formula	system	functional	shortest Al-Ru distance [Å]	Bader charge of the Al solute [e]	expansion normal to the boundary, relative to the clean one [Å]
Al at the Σ7 [0001] symmetric tilt grain boundary with (21-30) boundary plane in hcp Ru	replacing Ru, 3.28 solute atoms per nm²	r²SCAN	2.67	1.73	0.06